First-principles data

Compound  Symmetry  Theory  Result
CaAg₂F₄  Cmmm  r2SCAN  electrons per atom (filled shells, Ag 4d) 10; band centre from the valence band top (filled shells, Ag 4d) -1.34 eV; electrons per atom (filled shells, F 2p) 5.8; band centre from the valence band top (filled shells, F 2p) -3.90 eV
ZrIrB₄  Pbam  r2SCAN  reflectance (450 nm) 46 %; reflectance (550 nm) 46 %; reflectance (633 nm) 50 %; reflectance (650 nm) 51 %